According to SevenNet-0 (machine-learned potential), AlCuNiRu (space group P4mm) ([001] axis strained uniaxially by +2%) (remark: doubtful: it relaxed to a cell whose proportions differ from the given one's by over 8%) has an energy relative to the unstrained cell of 0.829 meV/atom and a uniaxial stress, positive in tension of 1.039 GPa.

According to DFT (PBEsol), corundum-type In2O3 (biaxially strained by -1.6% in the (0001) plane) has a mean electron mass of 0.16 m_e. When unstrained In2O3 (Ia-3) is measured, the electron mass is 0.3 m_e (density-of-states).

According to PBE+U, V2Bi2Al2O9 (space group Pbam) has a lattice constant a of 8.060 Å, a lattice constant b of 8.448 Å and a lattice constant c of 5.970 Å.

At the hybrid DFT (HSE06) level, Cl6K2Sn (space group Fm-3m) (ε = +2.4% along [110], all other strain components zero) shows a calculated smallest direct gap of 3.657 eV.

At the PW91 level, rock salt CNb (space group Fm-3m) shows a density of states within about 0.2 eV of the Fermi level of 0.384 states/eV per atom and a mean Fermi velocity of 7.779 10⁵ m/s.

At the HSE06@PBE level, Ga3AlAs4 (space group Pmm2) (on the lattice of Ga3AlP4) shows a calculated band gap of 1.83 eV. As measured, Ga0.75Al0.25As (alloy, F-43m) has a band gap of 1.81 eV (film, 300 K, direct, reflectivity).

At the GW (G₀W₀@PBE) level, ScAlN2 (space group P3m1) (on the lattice of GaAlN2) shows a calculated band gap of 4.35 eV.

According to DFT (LDA), Cu3Ge (space group Pm-3m) has a volume of 11.9 Å³/atom.

At the DFT (PBE) level, AuMn (space group Pm-3m) ([001] axis strained uniaxially by +1%) shows a volume of 16.4 Å³/atom.

According to DFT (LDA), Al2InN4Sc (space group I-4) (ε = +2.4% along [001], all other strain components zero) has a calculated band gap of 2.44 eV.

At the WC level, CaF2-type Al2Pt shows a density of states within about 0.2 eV of the Fermi level of 0.393 states/eV per atom and a mean Fermi velocity of 9.992 10⁵ m/s.

According to SevenNet-0 (machine-learned potential), SSe3TiW (space group P3m1) (remark: doubtful: it includes the strain energy of another functional's geometry) has an energy of formation of -0.87 eV/atom.